{"formula": "CaPbSn2O6", "sg": "Pmm2", "xc": "LDA", "remark": "doubtful: it includes the strain energy of another functional's geometry", "ΔHf [eV/atom]": -2.02}